DFT results

Within HSE06@PBE, Sn₂CdMgO₆ (Pmc2₁, no. 26) is found to have a calculated bandgap of 2.77 eV.
Within DFT-LDA, a freestanding sheet of InSbSe₃ (R3m, no. 160) (1L) (remark: doubtful) is found to have an E_vac − E_VBM of 5.91 eV.
The (001) surface of HfTa2C3 (I4/mmm) (6.7 Å film) was studied in GGA-PBEsol (remark: doubtful), where its DOS near EF (about ±0.2 eV) equals 0.233 states/eV per atom.
Within SevenNet-0 (machine-learned potential), Ti substituting for V in AlB2-type VB2 (P6/mmm) (1 in 8) is found to have a substitutional energy of -1.04 eV.
Within PET-MAD-S 1.6 (machine-learned potential), ReTaSi₄ (C2/m, no. 12) is found to have a mean atomic volume of 13.5 A^3/atom.
Si4SnGe3 (Pm-3m) was studied in PET-OMAD-S (machine-learned potential), where its mean atomic volume equals 18.5 A^3/atom.
The (110) surface plane of AlCo₂Ti (P4/mmm, no. 123) (4.2-Å-thick slab) was studied in GGA-PBE, where its DOS near EF (about ±0.2 eV) equals 0.849 states/eV per atom and its highest spin moment of any atom equals 0.000 μ_B.
Within r²SCAN, the point defect N_C in niobium indium carbide MAX phase (P6₃/mmc, no. 194) (1/8 substitution) is found to have a unit-cell parameter a of 3.178 Å, a lattice constant c of 14.43 Å, an average distance from the impurity site to the 6 nearest atoms of 2.184 Å and an atomic volume change ΔΩ/Ω0 of -0.396 %.